Computed values

## gaseous MnH(CO)2, name: dicarbonylhydridomanganese
binary-encounter-Bethe (BEB) theory on Hartree-Fock orbitals with an ωB97M-V threshold results
remark: not checked against measurements; Hartree-Fock's electronic state may differ from DFT's; a ground state's spin is unsure
total electron-impact ionization cross section at 50 eV: 7.78 Å²
total electron-impact ionization cross section at 70 eV: 8.54 Å²
total electron-impact ionization cross section at 100 eV: 8.67 Å²
total electron-impact ionization cross section at 200 eV: 7.47 Å²
total electron-impact ionization cross section at 500 eV: 4.75 Å²
total electron-impact ionization cross section at 1000 eV: 2.99 Å²

## gaseous SiMe(OH)2, name: dihydroxo(methyl)silicon
binary-encounter-Bethe (BEB) theory on Hartree-Fock orbitals with an ωB97M-V threshold results
remark: not checked against measurements
total electron-impact ionization cross section at 50 eV: 8.47 Å²
total electron-impact ionization cross section at 70 eV: 9.17 Å²
total electron-impact ionization cross section at 100 eV: 9.10 Å²
total electron-impact ionization cross section at 200 eV: 7.43 Å²
total electron-impact ionization cross section at 500 eV: 4.46 Å²
total electron-impact ionization cross section at 1000 eV: 2.73 Å²

## gaseous HfOCl, name: chlorooxohafnium
binary-encounter-Bethe (BEB) theory on Hartree-Fock orbitals with an ωB97M-V threshold results
remark: not checked against measurements; Hartree-Fock's electronic state may differ from DFT's
total electron-impact ionization cross section at 50 eV: 8.46 Å²
total electron-impact ionization cross section at 70 eV: 8.87 Å²
total electron-impact ionization cross section at 100 eV: 8.61 Å²
total electron-impact ionization cross section at 200 eV: 6.86 Å²
total electron-impact ionization cross section at 500 eV: 4.06 Å²
total electron-impact ionization cross section at 1000 eV: 2.47 Å²

## gaseous SiBr(NMe2)2, name: bromobis(dimethylamido)silicon
binary-encounter-Bethe (BEB) theory on Hartree-Fock orbitals with an ωB97M-V threshold results
remark: not checked against measurements
total electron-impact ionization cross section at 50 eV: 21.0 Å²
total electron-impact ionization cross section at 70 eV: 22.1 Å²
total electron-impact ionization cross section at 100 eV: 21.3 Å²
total electron-impact ionization cross section at 200 eV: 16.7 Å²
total electron-impact ionization cross section at 500 eV: 9.68 Å²
total electron-impact ionization cross section at 1000 eV: 5.83 Å²

## gaseous SnMe(SiH3), name: methyl(silyl)tin
binary-encounter-Bethe (BEB) theory on Hartree-Fock orbitals with an ωB97M-V threshold results
remark: not checked against measurements
total electron-impact ionization cross section at 50 eV: 12.4 Å²
total electron-impact ionization cross section at 70 eV: 12.2 Å²
total electron-impact ionization cross section at 100 eV: 11.2 Å²
total electron-impact ionization cross section at 200 eV: 8.16 Å²
total electron-impact ionization cross section at 500 eV: 4.49 Å²
total electron-impact ionization cross section at 1000 eV: 2.65 Å²

## gaseous Si2H4, name: disilene
binary-encounter-Bethe (BEB) theory on Hartree-Fock orbitals with an ωB97M-V threshold results
remark: not checked against measurements
total electron-impact ionization cross section at 50 eV: 9.03 Å²
total electron-impact ionization cross section at 70 eV: 8.80 Å²
total electron-impact ionization cross section at 100 eV: 7.97 Å²
total electron-impact ionization cross section at 200 eV: 5.71 Å²
total electron-impact ionization cross section at 500 eV: 3.10 Å²
total electron-impact ionization cross section at 1000 eV: 1.82 Å²

## gaseous Cu(N2), name: (dinitrogen)copper
binary-encounter-Bethe (BEB) theory on Hartree-Fock orbitals with an ωB97M-V threshold results
remark: not checked against measurements; Hartree-Fock's electronic state may differ from DFT's
total electron-impact ionization cross section at 50 eV: 5.73 Å²
total electron-impact ionization cross section at 70 eV: 6.18 Å²
total electron-impact ionization cross section at 100 eV: 6.24 Å²
total electron-impact ionization cross section at 200 eV: 5.53 Å²
total electron-impact ionization cross section at 500 eV: 3.74 Å²
total electron-impact ionization cross section at 1000 eV: 2.45 Å²

## gaseous Mo(CO)4(CNMe), name: tetracarbonyl(methyl isocyanide)molybdenum
binary-encounter-Bethe (BEB) theory on Hartree-Fock orbitals with an ωB97M-V threshold results
remark: not checked against measurements; Hartree-Fock's electronic state may differ from DFT's
total electron-impact ionization cross section at 50 eV: 20.4 Å²
total electron-impact ionization cross section at 70 eV: 22.2 Å²
total electron-impact ionization cross section at 100 eV: 22.2 Å²
total electron-impact ionization cross section at 200 eV: 18.5 Å²
total electron-impact ionization cross section at 500 eV: 11.3 Å²
total electron-impact ionization cross section at 1000 eV: 6.94 Å²